Simulation summary

| compound | symmetry | system | functional | result |
|---|---|---|---|---|
| CaLaRu$_{2}$Sn$_{2}$ | P4mm | +4.5% biaxial strain in the (001) plane | mBEEF | electronic density of states near the Fermi level (within about 0.2 eV) 0.545 states/eV per atom; E(ε) − E(0) 51.78 meV per atom; mean in-plane stress (negative in compression) 7.391 GPa |
| MgCdSTe | P3m1 | -0.5% uniaxial strain along [0001] | optPBE-vdW | V/N 30 A^3/atom |
| LiSScSe | P3m1 | - | DFT (PBEsol) | hole effective mass (harmonic mean over directions) 0.393 m₀; shear modulus (VRH average) 12.73 GPa; E$_{Hill}$ 35.26 GPa; elastic stiffness coefficient c$_{11}$ 103.8 GPa; elastic stiffness coefficient c$_{12}$ 32.02 GPa |
| AgCoCuTi | P4mm | at 6 GPa | DFT (r2SCAN) | V/N 13 A^3/atom |